Computed values

PBE run on TiVO4 in Pmc21 finished: net magnetic moment = 0.17 μB per atom
PBEsol+SOC run on Co in I4/mmm finished: net magnetic moment = 1.69 μB per atom [expt.: Co (P63/mmc): saturation moment per atom 1.73 μB (bulk value)]
revPBE run on Na₂Mn₂PAs in P4mm, FM spin arrangement finished: net magnetic moment = 0.49 μB per atom
PBE+U run on SbCrNbO6 in P321 finished: net magnetic moment = 0.44 μB per atom
PBEsol run on niobium manganese phosphide NbMnP in Pnma finished: net magnetic moment = 0.35 μB per atom
RPBE run on VSiC₂ in P3m1, at the lattice parameters of MoSiC₂ finished: net magnetic moment = 0.07 μB per atom
HSE06 run on VNbO4 in Cmmm, -3% uniaxial strain along [100] finished: net magnetic moment = 0.33 μB per atom
PBE+U run on lithium magnesium iron fluoride Li₂MgFeF₇ in Ima2 finished: net magnetic moment = 0.46 μB per atom
PBE+U run on HgFeBO₄ in Ccc2 finished: net magnetic moment = 0.00 μB per atom
HSEsol run on MnTe in Cmc21, +1.5% uniaxial strain along [010] finished: net magnetic moment = 0.00 μB per atom
PBE0 run on manganese zinc selenide MnZnSe₂ in P3m1, (11-20) in-plane biaxial strain of -2.4% finished: net magnetic moment = 1.25 μB per atom
HSEsol run on cerium lead tantalum oxide CePb₂TaO₆ in R3 finished: net magnetic moment = 0.10 μB per atom
TPSS run on PdNi2 in P-3m1 finished: net magnetic moment = 0.56 μB per atom
LDA+U run on sarcopside-type Ni₃P₂O₈ in P2₁/c, under an applied pressure of 6 GPa finished: net magnetic moment = 0.46 μB per atom
PBEsol run on cobalt zinc oxide CoZnO₃ in R-3, [0001] axis strained uniaxially by -0.5% finished: net magnetic moment = 0.20 μB per atom
PBE run on vanadium sulfide VS₂, sheet, uniaxial ΔL/L0 = +3% along the in-plane direction orthogonal to a shortest lattice vector finished: net magnetic moment = 0.30 μB per atom